B2 MgSc [#221], -2% [110] uniaxial strain / r²SCAN+rVV10 / density of states within about 0.2 eV of the Fermi level: 1.076 states/eV per atom / mean Fermi velocity: 3.473 10⁵ m/s / energy relative to the unstrained cell: 2.112 meV/atom / uniaxial stress, positive in tension: -1.430 GPa
hcp elemental tantalum / DFT (PBEsol) / density of states within about 0.2 eV of the Fermi level: 1.259 states/eV per atom / energy relative to the bcc structure: 288.5 meV/atom
ordered TiNiGe0.5Si1.5 [#6], -2% [100] uniaxial strain / DFT (PBE) / density of states within about 0.2 eV of the Fermi level: 0.624 states/eV per atom / energy relative to the unstrained cell: 2.957 meV/atom / uniaxial stress, positive in tension: -3.114 GPa
tetragonal caesium superoxide, (001) biaxial strain, ε = -2.4% / DFT (r2SCAN) / density of states within about 0.2 eV of the Fermi level: 2.178 states/eV per atom / mean Fermi velocity: 0.925 10⁵ m/s / energy relative to the unstrained cell: 6.382 meV/atom / mean in-plane stress, positive in tension: -1.687 GPa
Ga4C [#215] / DFT-LDA / density of states within about 0.2 eV of the Fermi level: 0.322 states/eV per atom
ordered SnSi1.5Ge0.5C2 [#8], (001) biaxial strain, ε = +1% / DFT (r2SCAN) (remark: doubtful: the k-mesh, or the interpolation on it, may be too coarse) / density of states within about 0.2 eV of the Fermi level: 0.090 states/eV per atom
CoFe [#221] / LAK / density of states within about 0.2 eV of the Fermi level: 0.269 states/eV per atom / mean Fermi velocity: 7.148 10⁵ m/s / spin polarisation near the Fermi level: -1.68 % / largest spin moment on one atom: 3.147 μB [experimental value: ordered moment 2.9 μB (for Fe, ordered alloy, neutron diffraction and magnetometer)]
TaW7 [#10] / WC / density of states within about 0.2 eV of the Fermi level: 0.406 states/eV per atom